Rb3CmBr6 (No. 14); r2SCAN+rVV10; convex hull distance ΔE_hull: 30 meV/atom; energy of cohesion: 3.59 eV per atom; density: 4.24 g/cc; net magnetic moment: 7 μB per formula unit; ΔE_f with SOC: -2.023 eV per atom
Fr2Te (No. 225); r2SCAN+rVV10; cell volume per atom: 61 A^3/atom
Pu2CaB10O19 (No. 5); r2SCAN+U; formation energy: -2.9 eV per atom
AlIn5Sr (No. 123); DFT-r2SCAN; Fermi-level density of states: 0.38 per eV per atom
Ir2RhCo (No. 139); DFT-r2SCAN; formation energy: 0.0 eV per atom
Bi2CaSrLi2 (No. 164); r2SCAN shifted to the HSE06 gap with spin–orbit coupling; calculated energy difference ΔE (absorption onset minus band gap): 0.60 eV; photon energy hν at the 10 per micron onset of direct absorption: 1.60 eV; 589 nm absorption coefficient due to k-conserving transitions: 20 per μm; η_max of an ideal 0.5 μm thick solar cell (direct transitions only): 2.9 %
NiNbTa (No. 46); DFT-r2SCAN; plasma energy ħω_p: 3.80 eV; rms band velocity at the Fermi level: 2.93 ×10⁵ m/s; resistivity–mean free path product (ρλ): 10.6 ×10⁻¹⁶ Ω m²; min. plasma freq.: 3.48 eV; maximum plasma frequency: 4.30 eV; ρ × λ (best axis): 8.67 ×10⁻¹⁶ Ω m²
Ir2TiZr (No. 63); DFT-r2SCAN; average Bader charge of Zr: 1.73 e; average Bader charge of Ti: 1.60 e; average Bader charge of Ir: -1.67 e